First-principles data

compound, symmetry, system, theory, remark, result
K5NaSb2O8, "P2, monoclinic", "N-for-O substitution (site 2 of 4), x_N = 12.5%", PW91, -, cell spin magnetic moment 1 Bohr magnetons; maximum local spin moment 0.898 Bohr magnetons
Ge3Si, "R-3m, rhombohedral", "neutral Ge-on-Si antisite, supercell of 32 atoms", HSE06@PBE, -, calculated widest band gap in the vicinity of the Fermi level 0.730 eV; calculated HOMO-LUMO energy gap ΔEHL 0.730 eV
Sn2Si4C5Ge, Cm, -, r2SCAN meta-GGA, -, average distance from Sn to its 4 nearest neighbors 2.230 Å
alpha-tungsten diphosphide(100) slab, -, t_film = 7.4 Å, DFT (PBE), -, density of states within about 0.2 eV of the Fermi energy 0.546 states/eV per atom
WMo3Te8, "Imm2, orthorhombic", "neutral Mo vacancy (site 1 of 2), supercell of 24 atoms", optB88-vdW, -, calculated HOMO-LUMO energy gap ΔEHL 0.021 eV
Sn2GeSi, P3m1, "neutral Sn vacancy (next to 1 Ge and 3 Si), under -0.75% of biaxial strain in the (0001) plane, 36-atom cell, from the pure elements", DFT (PBE), doubtful, E_f 1.45 eV
GeSiO4, "P-421m, tetragonal", -, DFT (PBE), -, a-axis lattice constant 4.342 Å; cell parameter along the c axis 5.593 Å
ScAlN2(110) slab, "P4/mmm, tetragonal", t_film = 8.7 Å, PET-MAD-S 1.6 (machine-learned potential), -, E_surf 1.24 J m⁻²
MgSnS2, P4/mmm, "(110) surface, 8.4 Å film", DFT-LDA, doubtful, density of states within about 0.2 eV of the Fermi energy 0.049 states/eV per atom
NiAg2Cu3, C2/m, "(100) surface, 11.9 Å film", DFT (PBEsol), -, E_surf 1.49 J m⁻²
HfZrSe3Te, "P3m1, trigonal", -, DFT-LDA, -, density of states within about 0.4 eV of the Fermi energy 0.203 states/eV per atom
FeNi2(110) slab, "I4/mmm, tetragonal", t_film = 7.1 Å, AM05, doubtful: it includes the strain energy of another functional's geometry, E_surf 2.91 J m⁻²